crystal, system, theory, remark, average site-to-site jump length along the minimum-barrier percolating pathway [Å]
an extra F atom in amorphous Ta4N, mean over cells, r2SCAN on a learned potential's geometries, a learned potential made the glass, 1.6
one oxygen atom introduced into the amorphous ZrB2 structure, mean across supercells, r2SCAN on a learned potential's geometries, a learned potential made the glass, 1.3